With r²SCAN, we obtain for tetragonal Ba₂Ga₃Sn₄Zn (space group P4̄m2) an absorption of a small sphere in water (400 to 700 nm) of 11 μm²/μm³ and an absorption of a small sphere in water (700 to 1350 nm) of 4.4 μm²/μm³.